Relaxed structures from a DFT study of these cases:
- C on O's site with added H near the interface of amorphous SiO2 on amorphous InGaZnO4 (model 2)
- C on O's site near the interface of amorphous SiO2 on amorphous InGaZnO4 (model 2)

They can include metastable forms and reference structures, such as a clean host or a free molecule. Learned potentials proposed many of the starting structures, and made any amorphous part.

A periodic cell (CGa20HIn20O149Si35Zn20, charge +7), relaxed in r2SCAN:
246
Lattice="11 0 0 0 11 0 0 0 26.7144" pbc="T T T"
O 6.873 1.29 0.06
O 1.221 6.898 0.08
Zn 10.766 3.402 0.491
O 7.197 3.763 0.631
O 6.573 6.762 0.673
Zn 5.659 10.987 0.683
O 9.422 10.566 0.789
O 6.529 9.312 0.87
Zn 2.802 7.683 1.01
Ga 2.462 10.477 1.038
O 9.857 7.995 1.515
Zn 2.528 2.43 1.596
Zn 10.955 6.385 1.612
O 3.831 6.307 1.726
O 4.117 0.022 1.784
O 1.177 4.033 1.845
O 1.562 9.048 1.846
O 9.814 2.462 1.983
O 9.149 5.4 1.968
Zn 10.373 0.589 2.142
O 1.433 0.825 2.138
In 8.29 9.311 2.136
In 8.06 3.451 2.633
In 5.666 6.615 2.562
O 3.56 3.211 2.981
In 2.774 5.148 3.057
O 1.076 6.615 3.315
O 7.388 7.734 3.309
Ga 4.6 10.179 3.419
O 6.773 2.086 3.512
In 0.237 3.189 3.491
Ga 8.533 6.249 3.509
O 9.009 10.815 3.483
O 6.926 5.117 3.595
Ga 1.63 8.413 3.615
O 6.418 10.202 3.728
O 3.535 8.674 3.805
Zn 4.913 2.311 3.928
Zn 1.933 0.415 3.989
O 9.528 3.977 4.304
O 4.506 6.146 4.422
O 3.836 0.524 4.455
Ga 7.42 0.663 4.489
O 0.878 9.746 4.725
O 0.56 1.593 4.765
O 1.751 4.393 4.916
O 9.429 6.703 5.054
Zn 6.985 8.665 5.086
Zn 9.991 10.558 5.152
Ga 5.965 5.171 5.287
In 0.404 6.005 5.42
Ga 3.854 7.618 5.493
O 4.921 3.603 5.633
O 1.882 7.538 5.696
O 8.796 1.14 5.786
Ga 3.091 3.645 6.004
O 5.169 8.952 5.975
O 6.784 6.739 6.051
O 8.528 9.439 6.149
O 6.271 0.898 6.174
In 9.232 3.121 6.168
O 7.457 4.274 6.424
Ga 1.06 1.478 6.528
In 4.395 10.987 6.459
O 2.83 1.834 6.562
Ga 8.445 5.964 6.583
Ga 1.244 9.124 6.605
O 10.129 5.03 6.932
O 0.258 10.841 6.936
Zn 6.242 2.766 7.114
O 4.196 6.65 7.129
O 2.824 9.754 7.28
Zn 7.855 0.243 7.384
O 10.858 2.491 7.508
Zn 5.792 7.733 7.507
O 2.817 4.134 7.739
Ga 9.142 8.708 7.721
H 10.837 0.024 7.823
O 10.986 8.403 7.875
O 8.406 7.045 8.158
Ga 3.16 5.832 8.343
O 4.458 0.662 8.527
O 7.521 1.865 8.493
Zn 3.415 2.457 8.559
O 1.405 6.183 8.581
Zn 0.061 4.804 8.65
C 10.879 2.076 8.908
O 5.352 3.327 8.891
O 8.301 9.877 8.894
O 10.218 0.92 9.065
O 5.42 8.639 9.123
O 1.213 2.031 9.202
In 3.625 9.738 9.225
O 10.22 3.156 9.57
O 7.656 4.703 9.645
Ga 0.676 7.592 9.553
Ga 8.366 2.923 9.736
Ga 8.629 6.259 9.841
In 5.756 1.486 9.972
O 4.005 5.587 10.049
Ga 5.768 4.675 10.063
O 10.414 6.042 10.151
O 2.531 8.068 10.151
Zn 9.681 10.504 10.248
In 6.829 9.113 10.546
O 2.703 10.916 10.641
O 3.569 2.592 10.705
O 10.905 8.932 10.712
Ga 1.925 1.638 10.886
O 7.483 2.308 11.242
O 7.911 7.31 11.16
O 5.909 10.886 11.243
Ga 3.049 4.271 11.29
Ga 3.646 7.242 11.476
O 1.343 3.633 11.662
O 8.503 9.969 11.723
O 5.842 4.861 11.872
In 1.502 9.822 11.867
Zn 10.994 4.987 12.005
O 0.713 0.925 12.07
O 5.289 8.057 12.073
In 9.579 8.267 12.441
O 3.106 5.668 12.485
In 7.373 0.535 12.665
Zn 6.992 3.553 12.793
O 10.811 6.657 12.816
O 2.753 8.291 12.805
In 6.707 6.557 12.894
O 6.132 2.095 13.64
In 0.645 2.293 13.587
O 8.044 4.998 13.579
O 0.331 9.239 13.634
In 4.297 9.486 13.63
O 10.322 3.832 13.653
O 9.046 0.97 13.78
Zn 1.212 7.35 13.79
O 8.131 7.799 13.925
O 2.528 10.689 13.901
O 5.81 10.704 14.256
O 2.358 3.284 14.52
In 3.402 5.298 14.486
O 5.262 6.435 14.521
Si 9.139 4.395 14.652
Si 1.214 10.175 14.685
Si 5.678 1.215 14.93
O 0.233 0.445 15.014
Si 9.546 0.268 15.126
O 8.98 9.771 15.287
O 4.178 1.546 15.426
O 8.29 3.258 15.419
O 2.151 6.74 15.374
Si 8.2 8.371 15.462
O 4.079 8.447 15.698
Si 3.154 2.7 15.842
O 9.813 5.309 15.806
Si 5.361 7.386 15.866
O 6.627 8.348 15.909
O 1.567 9.264 15.97
O 6.651 1.402 16.193
O 4.012 4.125 16.191
Si 2.563 8.04 16.312
O 9.233 1.05 16.475
Si 8.055 2.134 16.564
O 8.967 7.548 16.586
O 2.175 2.254 16.993
O 5.081 6.386 17.08
Si 9.4 6.106 17.182
Si 4.695 4.878 17.548
O 2.663 7.739 17.843
O 8.151 2.733 18.036
O 5.969 4.04 17.951
O 8.179 5.382 17.957
O 10.597 6.323 18.228
O 0.367 0.87 18.291
Si 1.631 1.883 18.486
Si 7.467 4.074 18.598
O 3.56 4.899 18.653
O 1.168 3.25 19.195
O 2.804 1.137 19.329
O 9.813 9.786 19.307
Si 2.593 8.006 19.46
Si 10.684 0.143 19.577
O 3.038 9.517 19.734
Si 10.841 6.626 19.821
O 1.114 7.611 19.929
O 7.436 3.995 20.193
Si 3.7 5.411 20.213
O 3.611 7.014 20.199
O 9.714 1.171 20.386
Si 2.535 10.911 20.38
O 9.641 7.456 20.523
Si 1.12 3.982 20.639
O 0.044 5.195 20.569
Si 9.225 9.013 20.647
O 0.939 10.816 20.572
O 5.153 5.075 20.732
O 2.547 4.651 21.024
O 7.625 9.05 20.958
Si 6.446 4.428 21.398
O 0.851 2.821 21.742
O 3.233 0.186 21.805
Si 9.244 0.602 21.832
O 9.748 10.012 21.877
O 7.631 0.525 21.97
O 5.481 9.892 22.145
Si 7.079 9.993 22.175
O 5.929 3.162 22.274
O 7.183 5.548 22.266
Si 4.321 10.716 22.887
O 9.893 1.525 22.997
Si 0.348 2.226 23.136
O 9.45 4.899 23.444
O 8.8 7.361 23.414
Si 8.14 5.877 23.498
O 5.006 0.998 23.62
Si 5.351 2.573 23.635
O 7.603 9.636 23.696
O 1.263 1.143 23.982
O 3.67 9.773 24.052
O 3.937 3.265 24.156
O 0.407 3.435 24.222
O 0.778 5.981 24.37
Si 8.712 8.661 24.354
Si 10.649 4.821 24.481
O 6.456 2.889 24.807
O 10.111 9.307 24.809
O 7.355 5.658 24.878
O 3.026 7.29 24.919
Si 3.887 8.647 25.167
O 5.454 8.245 25.333
Si 1.938 6.224 25.454
Si 1.066 1.174 25.58
Si 3.393 3.39 25.653
O 8.074 8.158 25.822
O 2.67 4.814 25.902
O 10.626 1.737 26.126
O 10.12 4.819 26.064
O 2.289 2.215 26.221
O 1.312 10.728 26.298
Zn 8.818 0.975 26.381
Si 6.277 2.799 26.402
Si 6.587 8.111 26.453
O 4.654 3.032 26.689
In 8.195 5.554 26.689
In 10.785 9.075 26.7
O 3.488 9.189 26.664

A periodic cell (CGa20HIn20O149Si35Zn20, charge +7), relaxed in r2SCAN:
246
Lattice="11 0 0 0 11 0 0 0 26.7144" pbc="T T T"
O 1.169 7.073 0.034
O 6.841 1.507 0.151
Zn 10.709 3.567 0.343
O 7.108 3.999 0.542
O 6.496 6.937 0.608
Zn 5.653 0.149 0.698
O 6.56 9.491 0.837
O 9.473 10.703 0.845
Zn 2.741 7.855 0.983
Ga 2.401 10.671 1.111
O 9.808 8.082 1.404
Zn 2.447 2.565 1.611
Zn 10.915 6.511 1.576
O 1.08 4.273 1.72
O 3.756 6.454 1.676
O 4.089 0.217 1.768
O 9.638 2.556 1.779
O 1.521 9.206 1.846
O 9.058 5.54 1.904
In 8.313 9.37 2.109
Zn 10.396 0.704 2.273
O 1.422 0.996 2.267
In 7.884 3.55 2.481
In 5.598 6.771 2.478
O 3.487 3.372 2.963
In 2.697 5.315 3.032
In 0.026 3.459 3.253
O 1.028 6.82 3.279
O 7.331 7.784 3.314
O 6.686 2.145 3.415
Ga 4.521 10.351 3.379
O 6.724 5.177 3.512
Ga 8.437 6.214 3.544
O 8.968 10.838 3.502
Ga 1.62 8.647 3.633
O 6.338 10.292 3.702
Zn 4.831 2.37 3.838
O 3.527 8.844 3.817
O 9.26 4.185 4.133
O 4.341 6.313 4.347
Ga 7.394 0.74 4.374
Zn 1.806 0.883 4.379
O 3.827 0.674 4.484
O 0.075 1.898 4.568
O 0.893 10.01 4.717
O 1.696 4.555 4.855
Zn 6.98 8.807 4.989
Ga 5.631 5.226 5.112
O 9.308 6.8 5.061
Zn 10.108 10.913 5.158
In 0.401 6.264 5.334
Ga 3.772 7.747 5.518
O 4.822 3.604 5.584
O 1.838 7.779 5.623
O 8.682 1.196 5.705
In 9.675 3.013 5.833
Ga 2.86 3.529 5.916
O 5.254 8.877 6.003
O 6.218 0.942 6.103
O 6.738 6.221 6.177
O 8.362 9.451 6.245
O 2.266 1.794 6.27
In 4.422 10.919 6.396
Ga 8.519 5.76 6.552
Ga 1.153 9.383 6.607
O 10.317 5.102 6.687
Zn 6.261 2.749 6.887
O 7.986 3.816 6.959
O 0.045 10.88 7.045
O 4.158 6.664 7.074
Zn 7.854 0.135 7.189
O 2.853 9.731 7.246
Zn 5.904 7.53 7.446
Ga 0.892 1.416 7.544
O 2.968 3.956 7.7
Ga 9.194 8.623 7.655
O 10.549 2.76 7.778
O 0.036 8.28 7.791
O 8.438 6.944 8.068
Zn 0.295 4.559 8.299
Ga 3.31 5.672 8.298
O 4.574 0.479 8.469
O 1.542 5.989 8.478
O 7.731 1.433 8.596
Zn 3.613 2.337 8.569
Ga 8.631 3.02 8.613
O 5.55 3.099 8.84
O 8.437 9.652 9.01
O 1.87 1.535 9.059
O 5.566 8.456 9.088
In 3.752 9.521 9.134
Ga 0.79 7.413 9.379
O 7.752 4.563 9.544
Ga 8.691 6.129 9.726
In 6.027 1.234 9.778
O 10.492 5.834 9.883
O 4.198 5.369 9.986
O 2.678 7.826 10.022
Ga 5.946 4.454 10.053
O 9.709 2.756 10.155
Zn 9.754 10.029 10.282
In 6.935 8.918 10.56
O 0.094 8.693 10.682
Ga 2.357 1.235 10.777
O 3.827 2.418 10.838
O 3.146 10.533 10.852
O 8.056 7.098 11.164
O 6.194 10.815 11.202
C 9.178 2.72 11.309
Ga 3.205 4.078 11.272
Ga 3.785 7.066 11.385
O 7.982 2.25 11.506
O 1.453 3.616 11.591
Zn 0.016 4.898 11.559
O 0.961 0.764 11.911
O 6.089 4.64 11.878
In 1.615 9.614 11.871
O 8.619 9.713 11.855
O 5.412 7.904 12.039
O 9.838 3.217 12.284
O 3.344 5.497 12.42
In 9.677 8.004 12.528
O 2.835 8.04 12.738
In 7.454 0.278 12.794
O 10.89 6.352 12.757
In 6.838 6.368 12.886
Zn 7.097 3.401 13.036
In 0.713 2.342 13.204
O 0.386 8.989 13.587
In 4.322 9.283 13.593
O 6.19 1.906 13.688
O 8.244 4.81 13.732
Zn 1.321 7.082 13.683
O 9.089 0.867 13.839
O 2.543 10.429 13.896
O 8.225 7.565 14.011
O 5.802 10.536 14.24
O 2.453 3.186 14.417
In 3.531 5.141 14.425
O 5.371 6.281 14.483
O 10.63 3.472 14.653
Si 1.212 9.947 14.678
O 0.253 0.192 15.043
Si 5.67 1.03 14.96
Si 9.12 4.246 14.977
Si 9.603 0.137 15.171
O 2.194 6.503 15.338
O 8.975 9.643 15.276
O 4.162 1.383 15.428
H 0.213 3.699 15.395
Si 8.194 8.255 15.505
O 8.133 3.164 15.627
O 4.076 8.238 15.641
Si 3.171 2.592 15.782
Si 5.403 7.244 15.825
O 6.596 8.294 15.831
O 1.544 9.01 15.944
O 9.745 5.268 16.04
O 6.626 1.162 16.249
O 4.093 3.976 16.156
Si 2.572 7.818 16.276
O 9.231 0.921 16.509
Si 7.995 1.926 16.683
O 8.813 7.487 16.757
O 2.116 2.283 16.917
O 5.199 6.229 17.038
Si 9.306 6.083 17.39
Si 4.745 4.743 17.526
O 2.693 7.591 17.818
O 5.972 3.869 17.999
O 8.16 5.236 18.136
O 8.102 2.518 18.158
O 0.341 0.906 18.26
Si 1.612 1.908 18.435
O 10.54 6.361 18.357
O 3.573 4.872 18.584
Si 7.45 3.89 18.701
O 2.805 1.143 19.227
O 1.177 3.28 19.164
O 9.789 9.815 19.324
Si 2.626 7.996 19.412
Si 10.688 0.163 19.557
O 3.079 9.52 19.606
Si 10.877 6.682 19.925
O 1.147 7.673 19.927
Si 3.751 5.407 20.137
O 3.629 7.007 20.168
O 7.442 3.825 20.292
Si 2.56 10.906 20.276
O 9.765 1.224 20.374
O 0.97 10.786 20.488
Si 1.185 3.998 20.625
O 5.244 5.114 20.561
O 0.141 5.244 20.635
O 9.699 7.523 20.645
Si 9.241 9.075 20.701
O 2.643 4.617 20.979
O 7.641 9.114 21
Si 6.431 4.447 21.393
O 3.249 0.205 21.695
O 0.912 2.836 21.716
Si 9.262 0.692 21.824
O 7.645 0.618 21.928
O 9.772 10.105 21.895
O 7.166 5.604 22.206
O 5.492 9.98 22.17
Si 7.088 10.095 22.187
O 5.779 3.268 22.279
Si 4.284 10.791 22.849
O 9.902 1.637 22.971
Si 0.357 2.328 23.127
O 9.459 5.051 23.342
Si 8.115 5.977 23.438
O 8.726 7.48 23.363
O 4.902 1.094 23.593
Si 5.233 2.665 23.639
O 7.625 9.782 23.709
O 1.27 1.267 23.996
O 3.584 9.878 24.003
O 3.834 3.367 24.165
O 0.402 3.587 24.155
O 0.786 6.135 24.302
Si 8.711 8.761 24.333
Si 10.647 4.982 24.393
O 6.361 2.965 24.785
O 7.341 5.724 24.813
O 10.138 9.334 24.777
O 3.031 7.426 24.935
Si 3.844 8.815 25.169
O 5.43 8.478 25.3
Si 1.905 6.383 25.43
Si 1.04 1.314 25.587
Si 3.325 3.541 25.667
O 8.047 8.244 25.787
O 2.608 4.966 25.897
O 10.09 5.01 25.966
O 10.595 1.893 26.061
O 2.232 2.371 26.249
O 1.282 10.893 26.343
Si 6.209 2.968 26.379
Si 6.557 8.297 26.416
Zn 8.823 1.24 26.65
In 8.178 5.784 26.631
O 4.593 3.2 26.689
In 10.79 9.225 26.678
O 3.447 9.368 26.662

A periodic cell (CGa20HIn20O149Si35Zn20, charge +7), relaxed in r2SCAN:
246
Lattice="11 0 0 0 11 0 0 0 26.7144" pbc="T T T"
In 10.783 9.164 0.027
O 6.849 1.371 0.097
O 1.194 6.96 0.079
Zn 10.742 3.481 0.426
O 7.158 3.849 0.6
O 6.532 6.83 0.637
Zn 5.653 0.039 0.697
O 9.415 10.639 0.845
O 6.55 9.38 0.886
Zn 2.792 7.781 0.952
Ga 2.446 10.606 1.049
Zn 2.522 2.5 1.596
Zn 10.903 6.447 1.592
O 9.855 8.083 1.56
O 3.795 6.388 1.68
O 4.098 0.14 1.782
O 1.143 4.141 1.785
O 1.523 9.149 1.75
O 9.739 2.504 1.872
O 9.084 5.49 1.932
Zn 10.373 0.649 2.202
O 1.417 0.935 2.223
In 8.294 9.361 2.2
In 5.625 6.695 2.512
In 7.989 3.476 2.577
O 3.561 3.291 2.969
In 2.74 5.224 3.008
O 1.065 6.756 3.297
O 7.335 7.747 3.337
In 0.174 3.269 3.381
Ga 4.532 10.264 3.408
O 6.744 2.094 3.488
Ga 8.457 6.212 3.543
Ga 1.611 8.575 3.514
O 6.803 5.122 3.553
O 9.004 10.868 3.566
O 6.353 10.243 3.737
O 3.506 8.734 3.757
Zn 4.891 2.34 3.922
Zn 1.844 0.7 4.197
O 9.431 4.078 4.175
O 4.374 6.22 4.382
O 3.796 0.605 4.465
Ga 7.416 0.692 4.493
O 0.928 9.869 4.649
O 0.315 1.812 4.822
O 1.724 4.47 4.826
O 9.342 6.697 5.098
Zn 6.852 8.707 5.052
Zn 10.213 0.025 5.171
Ga 5.749 5.185 5.175
In 0.387 6.131 5.3
Ga 3.753 7.65 5.502
O 4.846 3.632 5.665
O 1.84 7.633 5.785
O 8.736 1.175 5.863
In 9.573 3.034 6.003
Ga 2.954 3.62 5.955
O 6.721 6.5 6.035
O 5.054 8.943 6.023
O 6.241 0.958 6.123
O 8.185 9.451 6.258
In 4.401 0.036 6.447
O 2.825 1.828 6.596
O 7.767 4.029 6.605
Ga 8.447 5.769 6.558
Ga 1.105 9.215 6.554
O 10.361 4.937 6.771
O 0.124 10.774 6.957
Zn 6.397 2.72 7.089
O 4.091 6.698 7.172
Zn 7.78 0.148 7.351
Zn 5.862 7.557 7.44
O 2.606 10.062 7.404
Ga 1.485 0.847 7.543
Ga 9.037 8.632 7.628
O 2.639 4.304 7.665
O 10.859 8.167 7.712
O 0.085 2.427 7.864
Zn 0.658 4.467 8.109
O 8.338 6.925 8.074
O 4.78 0.259 8.539
Zn 3.485 2.693 8.468
O 7.483 1.665 8.614
Ga 3.118 6.104 8.565
O 5.294 3.142 8.943
C 10.48 2.133 8.993
O 8.375 9.756 8.96
O 2.142 1.504 9.146
O 1.367 5.957 9.071
O 5.661 8.397 9.093
In 3.851 9.488 9.128
O 10.418 0.983 9.428
Ga 0.297 7.395 9.384
O 9.955 3.173 9.596
O 7.433 4.647 9.65
Ga 8.134 2.914 9.774
Ga 8.415 6.185 9.775
O 2.966 7.743 9.84
In 5.758 1.29 10.022
O 3.95 5.318 10.129
O 10.164 6.063 10.108
Ga 5.634 4.496 10.198
Zn 9.718 10.364 10.21
O 0.006 8.83 10.59
In 6.938 9.018 10.552
Ga 2.509 1.21 10.884
O 3.265 10.477 10.987
O 3.801 2.487 11.225
O 7.933 7.225 11.218
O 7.363 2.233 11.298
Ga 3.751 7.099 11.444
O 5.958 10.722 11.413
Ga 2.988 4.118 11.469
Zn 0.097 5.153 11.542
O 1.213 3.642 11.708
In 1.496 9.671 11.808
O 8.608 9.883 11.775
O 0.991 0.801 11.855
O 5.861 4.811 11.995
O 5.364 7.962 12.004
O 3.118 5.603 12.543
In 9.631 8.136 12.472
O 2.795 8.211 12.63
In 7.471 0.461 12.744
O 10.9 6.545 12.781
Zn 6.964 3.476 12.884
In 6.779 6.503 12.936
In 4.402 9.761 12.941
In 0.804 2.183 13.359
O 8.257 4.838 13.51
O 0.395 9.151 13.589
O 9.217 1.038 13.691
O 6.228 1.988 13.746
Zn 1.363 7.25 13.691
O 2.596 10.623 13.8
O 8.228 7.693 13.999
O 5.81 10.601 14.237
O 10.574 3.644 14.334
O 2.418 3.214 14.462
In 3.557 5.306 14.516
O 5.378 6.433 14.54
Si 1.315 10.1 14.619
Si 9.077 4.347 14.824
O 0.338 0.392 14.92
H 0.234 4.087 14.894
Si 5.708 1.07 14.987
Si 9.659 0.296 15.058
O 8.983 9.824 15.19
O 2.203 6.686 15.343
O 4.218 1.476 15.468
O 8.118 3.273 15.517
Si 8.245 8.402 15.488
Si 3.19 2.652 15.81
O 4.111 8.395 15.787
O 9.716 5.359 15.894
Si 5.406 7.42 15.882
O 6.683 8.374 15.93
O 1.609 9.216 15.924
O 4.073 4.072 16.164
O 6.707 1.21 16.252
Si 2.609 7.996 16.297
O 9.33 1.116 16.383
Si 8.047 2.057 16.611
O 9.006 7.641 16.672
O 2.169 2.282 16.956
O 5.188 6.332 17.057
Si 9.36 6.18 17.283
Si 4.758 4.843 17.526
O 2.569 7.672 17.834
O 6.001 3.963 17.952
O 8.162 5.385 18.022
O 8.185 2.68 18.071
O 0.367 0.89 18.274
O 10.582 6.352 18.297
Si 1.635 1.902 18.454
Si 7.489 4.03 18.624
O 3.597 4.89 18.604
O 1.178 3.271 19.17
O 2.815 1.149 19.278
O 9.82 9.802 19.322
Si 2.59 8.007 19.433
Si 10.7 0.161 19.569
O 3.047 9.524 19.664
Si 10.861 6.654 19.887
O 1.132 7.637 19.99
O 3.634 7.025 20.148
O 7.463 3.952 20.217
Si 3.737 5.424 20.157
Si 2.557 10.917 20.326
O 9.74 1.2 20.374
O 0.964 10.825 20.543
Si 1.159 3.998 20.621
O 0.079 5.211 20.601
O 9.663 7.488 20.586
O 5.203 5.106 20.652
Si 9.247 9.048 20.681
O 2.595 4.658 20.979
O 7.649 9.088 20.992
Si 6.46 4.46 21.384
O 3.263 0.198 21.744
O 0.903 2.836 21.721
Si 9.265 0.654 21.828
O 9.776 10.066 21.892
O 7.651 0.575 21.965
O 7.195 5.605 22.222
O 5.509 9.931 22.172
Si 7.105 10.045 22.199
O 5.9 3.23 22.278
Si 4.322 10.76 22.864
O 9.911 1.596 22.975
Si 0.366 2.288 23.122
O 9.459 4.974 23.397
O 8.792 7.426 23.409
Si 8.14 5.938 23.465
O 4.974 1.058 23.594
Si 5.318 2.63 23.629
O 7.639 9.711 23.722
O 1.276 1.214 23.979
O 3.645 9.833 24.025
O 3.908 3.324 24.15
O 0.418 3.519 24.184
O 0.784 6.064 24.346
Si 10.653 4.904 24.441
Si 8.733 8.712 24.37
O 6.424 2.928 24.802
O 7.343 5.697 24.833
O 10.142 9.324 24.836
O 3.028 7.376 24.961
Si 3.888 8.744 25.168
O 5.463 8.364 25.325
Si 1.923 6.303 25.453
Si 1.05 1.258 25.571
Si 3.368 3.466 25.647
O 8.08 8.195 25.828
O 2.656 4.893 25.89
O 10.104 4.908 26.019
O 10.601 1.819 26.078
O 2.26 2.303 26.225
O 1.298 10.834 26.318
Si 6.244 2.862 26.395
Zn 8.814 1.098 26.499
Si 6.588 8.197 26.451
O 4.624 3.104 26.685
In 8.167 5.633 26.653
O 3.505 9.313 26.66

A periodic cell (CGa20HIn20O149Si35Zn20, charge +7), relaxed in HSE06:
246
Lattice="11 0 0 0 11 0 0 0 26.7144" pbc="T T T"
O 6.827 1.326 0.051
O 1.216 6.905 0.065
Zn 10.773 3.46 0.501
O 7.177 3.787 0.615
Zn 5.616 10.994 0.635
O 6.575 6.798 0.652
O 6.532 9.347 0.833
O 9.374 10.645 0.758
Zn 2.768 7.718 0.993
Ga 2.426 10.494 1.052
O 9.849 8.103 1.451
Zn 2.534 2.453 1.613
Zn 10.941 6.506 1.601
O 3.811 6.364 1.748
O 4.098 0.035 1.773
O 1.189 4.036 1.865
O 9.131 5.484 1.918
O 1.592 9.072 1.901
O 9.802 2.519 1.986
Zn 10.358 0.643 2.112
O 1.43 0.852 2.146
In 8.274 9.373 2.109
In 5.651 6.659 2.537
In 8.059 3.515 2.622
O 3.584 3.268 2.966
In 2.77 5.181 3.056
O 1.075 6.67 3.3
O 7.349 7.803 3.261
Ga 4.592 10.248 3.421
O 6.781 2.16 3.514
In 0.23 3.224 3.494
Ga 8.502 6.322 3.453
O 8.997 10.853 3.459
O 6.916 5.175 3.562
Ga 1.657 8.466 3.668
O 6.405 10.273 3.74
O 3.552 8.751 3.85
Zn 4.919 2.383 3.947
Zn 1.93 0.477 4.019
O 9.534 4.064 4.255
O 4.52 6.213 4.416
O 3.838 0.584 4.473
Ga 7.427 0.729 4.463
O 0.561 1.64 4.763
O 0.855 9.811 4.771
O 1.778 4.469 4.927
O 9.405 6.816 4.957
Zn 6.98 8.725 5.063
Zn 9.998 10.648 5.132
Ga 5.963 5.223 5.263
In 0.385 6.102 5.34
Ga 3.867 7.669 5.505
O 4.915 3.671 5.644
O 8.796 1.218 5.747
O 1.881 7.62 5.657
Ga 3.086 3.695 6.032
O 6.79 6.785 6.015
O 5.187 8.998 6.012
In 9.281 3.215 6.117
O 6.265 0.951 6.183
O 8.532 9.508 6.164
O 7.486 4.321 6.395
In 4.39 0.024 6.462
Ga 8.453 6.051 6.518
Ga 0.984 1.68 6.572
O 2.801 1.889 6.602
Ga 1.24 9.203 6.615
O 10.133 5.274 6.848
O 0.3 10.99 7.026
Zn 6.321 2.803 7.087
O 4.206 6.676 7.128
Zn 7.871 0.248 7.319
O 10.92 2.905 7.342
O 2.842 9.76 7.287
Zn 5.818 7.744 7.502
Ga 9.145 8.723 7.714
O 2.854 4.144 7.797
H 10.965 0.062 7.935
O 10.995 8.479 7.89
O 8.38 7.074 8.153
Zn 0.295 4.634 8.314
Ga 3.202 5.865 8.371
O 4.467 0.627 8.546
O 7.609 1.829 8.507
Zn 3.553 2.479 8.546
O 1.434 6.191 8.476
O 5.436 3.269 8.893
O 8.292 9.862 8.896
O 5.434 8.583 9.156
In 3.648 9.656 9.203
O 10.288 0.879 9.473
O 1.157 2.059 9.486
Ga 0.674 7.509 9.523
C 10.891 1.968 9.631
O 7.696 4.662 9.648
Ga 8.354 2.893 9.795
Ga 8.696 6.215 9.791
In 5.872 1.377 9.906
O 10.219 3.044 9.926
Ga 5.81 4.617 10.078
O 4.052 5.533 10.056
O 10.477 5.955 10.063
O 2.571 7.97 10.126
Zn 9.613 10.265 10.286
In 6.806 8.997 10.614
O 3.661 2.591 10.732
O 10.942 8.838 10.742
O 2.785 10.782 10.685
Ga 2.193 1.509 11.002
O 7.953 7.208 11.16
O 5.954 10.825 11.222
O 7.446 2.245 11.258
Ga 3.107 4.26 11.332
Ga 3.682 7.212 11.488
O 1.427 3.663 11.783
O 8.465 9.829 11.792
O 5.879 4.806 11.88
Zn 0.004 4.963 11.917
In 1.505 9.756 11.895
O 5.326 7.994 12.103
O 0.918 0.922 12.163
O 3.215 5.651 12.52
In 9.579 8.166 12.489
In 7.344 0.454 12.687
Zn 6.983 3.479 12.825
O 10.84 6.599 12.81
O 2.775 8.255 12.798
In 6.733 6.477 12.919
In 0.758 2.365 13.585
O 8.034 4.912 13.632
O 0.359 9.185 13.644
O 6.128 2.024 13.668
O 10.314 3.764 13.656
In 4.289 9.417 13.689
O 9 0.856 13.796
Zn 1.229 7.301 13.803
O 8.139 7.707 13.965
O 2.558 10.614 13.96
O 5.791 10.649 14.269
In 3.453 5.284 14.522
O 2.434 3.292 14.556
O 5.299 6.41 14.562
Si 9.152 4.312 14.678
Si 1.22 10.129 14.711
O 0.229 0.389 15.012
Si 5.679 1.153 14.958
Si 9.555 0.187 15.13
O 9.041 9.668 15.303
O 2.179 6.705 15.386
O 4.191 1.512 15.466
O 8.326 3.173 15.46
Si 8.216 8.302 15.492
O 4.096 8.4 15.727
O 9.834 5.235 15.82
Si 3.205 2.693 15.882
Si 5.394 7.359 15.904
O 6.643 8.34 15.932
O 1.566 9.208 15.992
O 6.655 1.328 16.214
O 4.07 4.107 16.222
Si 2.575 8 16.334
O 9.223 0.945 16.489
Si 8.064 2.042 16.588
O 8.939 7.45 16.618
O 2.196 2.273 17.01
O 5.141 6.359 17.119
Si 9.423 6.024 17.199
Si 4.739 4.856 17.582
O 2.691 7.704 17.861
O 5.995 4 17.985
O 8.241 5.272 17.995
O 8.14 2.63 18.064
O 10.627 6.285 18.225
O 0.381 0.88 18.273
Si 1.642 1.884 18.491
Si 7.493 3.986 18.626
O 3.584 4.895 18.663
O 1.181 3.245 19.209
O 2.81 1.121 19.319
O 9.81 9.794 19.259
Si 10.69 0.139 19.543
Si 2.606 7.991 19.474
O 3.051 9.502 19.734
Si 10.852 6.62 19.813
O 1.12 7.607 19.922
O 7.445 3.924 20.218
Si 3.712 5.399 20.223
O 3.61 7.001 20.228
O 9.73 1.172 20.351
Si 2.533 10.896 20.364
O 9.642 7.464 20.477
O 0.938 10.791 20.533
Si 1.13 3.982 20.648
O 0.063 5.2 20.576
Si 9.216 9.018 20.589
O 5.17 5.062 20.715
O 7.613 9.062 20.881
O 2.562 4.636 21.031
Si 6.444 4.398 21.395
O 0.849 2.824 21.746
O 3.207 0.188 21.795
Si 9.239 0.602 21.785
O 9.729 10.011 21.823
O 7.627 0.532 21.899
O 5.465 9.925 22.067
Si 7.062 10.006 22.093
O 7.175 5.528 22.249
O 5.9 3.151 22.273
Si 4.314 10.717 22.853
O 9.878 1.517 22.959
Si 0.323 2.229 23.129
O 9.436 4.92 23.43
O 8.767 7.371 23.364
Si 8.124 5.886 23.474
O 4.992 0.991 23.605
Si 5.321 2.567 23.63
O 7.561 9.639 23.615
O 1.225 1.153 23.993
O 3.675 9.76 24.007
O 3.907 3.25 24.146
O 0.367 3.439 24.207
Si 8.668 8.679 24.285
O 0.764 5.983 24.359
Si 10.63 4.833 24.469
O 10.062 9.34 24.725
O 6.42 2.905 24.8
O 7.343 5.686 24.854
O 3.007 7.301 24.901
Si 3.862 8.659 25.147
O 5.424 8.261 25.335
Si 1.921 6.238 25.441
Si 1.037 1.212 25.589
Si 3.368 3.403 25.639
O 8.047 8.201 25.763
O 2.657 4.829 25.877
O 10.091 4.835 26.042
O 10.607 1.787 26.134
O 2.271 2.234 26.215
O 1.257 10.763 26.317
Zn 8.774 1.058 26.36
Si 6.243 2.83 26.395
Si 6.579 8.139 26.428
O 3.443 9.227 26.626
In 10.689 9.177 26.614
O 4.625 3.066 26.679
In 8.168 5.563 26.658
